Calculated properties

- K2GeCl6 (I4/m): r2SCAN Voigt–Reuss–Hill shear modulus 6.92 GPa, aggregate Young's modulus Y (VRH) 18.24 GPa, C11 31.10 GPa, C12 6.79 GPa, C13 13.91 GPa
- rhombohedral GaYN2 (R-3m, no. 166): SevenNet-0 (machine-learned potential) Voigt–Reuss–Hill shear modulus 31.83 GPa, aggregate Young's modulus Y (VRH) 89.92 GPa, C11 249.8 GPa, C12 162.1 GPa, C13 115.9 GPa, C33 260.0 GPa
- monoclinic In2BP2As (Cm, no. 8): PET-MAD-S 1.6 (machine-learned potential) Voigt–Reuss–Hill shear modulus 42.94 GPa, aggregate Young's modulus Y (VRH) 109.2 GPa, Voigt-Reuss-Hill Poisson ratio ν_VRH 0.272, theoretical Vickers hardness (H_v, empirical model) 6.485 GPa, polycrystalline longitudinal elastic wave velocity v_l 5.237 km/s, transverse wave speed c_T in a polycrystalline solid 2.932 km/s
- orthorhombic Ga2MgGeN4 (Pmm2, no. 25), same cell size and shape as MgGa2SnN4: PET-OMAD-S (machine-learned potential) Voigt–Reuss–Hill shear modulus 81.35 GPa, aggregate Young's modulus Y (VRH) 195.5 GPa, Voigt-Reuss-Hill Poisson ratio ν_VRH 0.202, polycrystalline longitudinal elastic wave velocity v_l 6.741 km/s, transverse wave speed c_T in a polycrystalline solid 4.120 km/s, Debye temperature derived from elastic moduli 581.1 K
- trigonal Al3NiCo2 (P3m1, no. 156): EAM (force field) Voigt–Reuss–Hill shear modulus 36.01 GPa, aggregate Young's modulus Y (VRH) 92.87 GPa, C11 130.8 GPa, C12 54.09 GPa, C13 44.03 GPa, C33 118.4 GPa
- Mg4GeTeSe4 (I4/m): PET-OMat-S (machine-learned potential) Voigt–Reuss–Hill shear modulus 35.69 GPa, aggregate Young's modulus Y (VRH) 87.64 GPa, C11 109.7 GPa, C12 32.48 GPa, C13 25.17 GPa, C33 99.19 GPa
- rhombohedral TaLi3SSe3 (R3m, no. 160): PBEsol Voigt–Reuss–Hill shear modulus 5.69 GPa, aggregate Young's modulus Y (VRH) 14.46 GPa, C11 17.31 GPa, C12 4.91 GPa, C13 8.76 GPa
- trigonal CrMnSnO6 (P312, no. 149): MACE-MPA-0 (machine-learned potential) Voigt–Reuss–Hill shear modulus 88.56 GPa, aggregate Young's modulus Y (VRH) 226.9 GPa, C11 302.8 GPa, C12 116.7 GPa, C13 120.1 GPa, C33 241.9 GPa
- CaSnCl4 (C2/m): rev-vdW-DF2 Voigt–Reuss–Hill shear modulus 9.05 GPa, aggregate Young's modulus Y (VRH) 23.23 GPa, Voigt-Reuss-Hill Poisson ratio ν_VRH 0.283
- monoclinic Co2Ag2Ru3 (C2/m, no. 12): MACE-MPA-0 (machine-learned potential) Voigt–Reuss–Hill shear modulus 67.44 GPa, aggregate Young's modulus Y (VRH) 177.4 GPa, Voigt-Reuss-Hill Poisson ratio ν_VRH 0.315, polycrystalline longitudinal elastic wave velocity v_l 4.857 km/s, transverse wave speed c_T in a polycrystalline solid 2.523 km/s, Debye temperature derived from elastic moduli 346.7 K
- monoclinic CdAl2Mg2S6 (C2/m, no. 12): PET-OMat-S (machine-learned potential) Voigt–Reuss–Hill shear modulus 40.36 GPa, aggregate Young's modulus Y (VRH) 99.14 GPa, Voigt-Reuss-Hill Poisson ratio ν_VRH 0.228, polycrystalline longitudinal elastic wave velocity v_l 5.933 km/s, transverse wave speed c_T in a polycrystalline solid 3.521 km/s, Debye temperature derived from elastic moduli 435.9 K
- tetragonal Ni2Ir4Ti2B (I4/mmm, no. 139): MACE-MPA-0 (machine-learned potential) Voigt–Reuss–Hill shear modulus 107.3 GPa, aggregate Young's modulus Y (VRH) 283.5 GPa, C11 474.0 GPa, C12 174.9 GPa, C13 174.4 GPa, C33 394.4 GPa